monoclinic HfO2 (space group P21/c), P on O's site, threefold O site, charge +1, P relaxed off the site, like an interstitial beside a vacancy, no free-carrier scattering, 1e20 defects/cm³, averaged over directions
functional: HSE06 (partly with r2SCAN force constants) + T-matrix and Boltzmann transport
remark: the same calculation in r2SCAN missed its lab check on dopants that give free carriers; the defect's scattering is probably a little low; the host's anharmonic force constants fit less well than usual
reduction of the lattice thermal conductivity at 300 K: 22 %
added thermal resistivity at 300 K: 22 m K/kW

zinc selenide (ZnSe), Sb atom occupying a Zn lattice site, charge +1, no free-carrier scattering, 1e20 defects/cm³
functional: HSE06 (partly with r2SCAN force constants) + T-matrix and Boltzmann transport
remark: the same calculation in r2SCAN missed its lab check on dopants that give free carriers; the defect's scattering is probably a little low; from a small supercell, whose images affect the defect strongly
reduction of the lattice thermal conductivity at 300 K: 49 %
added thermal resistivity at 300 K: 54 m K/kW

zinc-blende AlP (space group F-43m), B on P's site, neutral, 2 unpaired electrons, 1e20 defects/cm³
functional: PBEsol (partly with r2SCAN force constants) + T-matrix and Boltzmann transport
remark: the same calculation in r2SCAN missed its lab check; leaves out scattering by the defect's spin or reorientation; rough, as its electronic state depends on the k-points
reduction of the lattice thermal conductivity at 300 K: 58 %
added thermal resistivity at 300 K: 17 m K/kW

aluminum nitride (AlN), C atom occupying a N lattice site, charge +5, C relaxed off the site, like an interstitial beside a vacancy, no free-carrier scattering, 1e20 defects/cm³, averaged over directions
functional: PBEsol (partly with r2SCAN force constants) + T-matrix and Boltzmann transport
remark: the same calculation in r2SCAN missed its lab check on dopants that give free carriers; the defect's scattering is probably a little low
reduction of the lattice thermal conductivity at 300 K: 73 %
added thermal resistivity at 300 K: 8.6 m K/kW

alpha-gallium oxide, As atom occupying an O lattice site, charge +5, As relaxed off the site, like an interstitial beside a vacancy, no free-carrier scattering, 1e20 defects/cm³, averaged over directions
functional: HSE06 (partly with r2SCAN force constants) + T-matrix and Boltzmann transport
remark: the same calculation in r2SCAN missed its lab check on dopants that give free carriers; the defect's scattering is probably a little low; rough, as a distortion around the defect is nearly unstable
reduction of the lattice thermal conductivity at 300 K: 46 %
added thermal resistivity at 300 K: 58 m K/kW

aluminum arsenide (AlAs), Ge atom occupying an As lattice site, charge +1, 2 unpaired electrons, no free-carrier scattering, 1e20 defects/cm³
functional: r2SCAN + T-matrix and Boltzmann transport
remark: this method missed its lab check on dopants that give free carriers; the defect's scattering is probably a little low; leaves out scattering by the defect's spin or reorientation; rough, as its electronic state depends on the k-points; sensitive to a small gap between the defect's levels
reduction of the lattice thermal conductivity at 300 K: 66 %
added thermal resistivity at 300 K: 19 m K/kW

3C-silicon carbide, S atom occupying a C lattice site, charge +1, 1 unpaired electron, no free-carrier scattering, 1e20 defects/cm³
functional: r2SCAN + T-matrix and Boltzmann transport
remark: this method missed its lab check on dopants that give free carriers; the defect's scattering is probably a little low; leaves out scattering by the defect's spin or reorientation; may not be converged in the phonon mesh; sensitive to a small gap between the defect's levels
reduction of the lattice thermal conductivity at 300 K: 40 %
added thermal resistivity at 300 K: 1.3 m K/kW

beta-silicon nitride, S atom occupying a N lattice site, 2c (on the threefold axis) N site, charge -1, no free-carrier scattering, 1e20 defects/cm³, averaged over directions
functional: HSE06 (partly with r2SCAN force constants) + T-matrix and Boltzmann transport
remark: the same calculation in r2SCAN missed its lab check on dopants that give free carriers; the defect's scattering is probably a little low; this method makes the pure crystal's conductivity far too high; a defect's relative effect may be much too large
reduction of the lattice thermal conductivity at 300 K: 50 %